{"compound": "α-quartz silica", "space_group": "No. 154", "system": "Ge replacing Si paired with a vacancy on the O sublattice (Ge_Si–V_O), charge +1, spin 1/2, about C1 symmetry, nucleus: Si with 4 O at 1.61 to 1.62 Å, 3.11 Å from the atom with the most spin", "method": "hybrid DFT (HSE06)", "remark": "this charge is never the stable one; the isotropic part lacks core polarization", "isotropic HFCC of ²⁹Si [MHz]": -28.2, "anisotropic part b of the silicon-29 hyperfine interaction (where A∥ = a + 2b) [MHz]": -2.32}
{"compound": "amorphous InGaZnO4 of low density (5.24 g/cm³)", "system": "O atom (bonded to 2 In and 2 Zn; 3.77 Å from the defect) at an O vacancy holding two H (charge +2; as one H on metal and a hydroxyl; the missing O was bonded to 2 In and 2 Zn; nearest metals Zn at 1.9 Å, Zn at 2.0 Å, In at 2.3 Å, In at 2.7 Å and Ga at 3.5 Å)", "method": "LAK on r²SCAN geometries", "remark": "such values missed their lab check; a learned potential made the glass", "nuclear quadrupole coupling constant C_Q of ¹⁷O [MHz]": 4.03}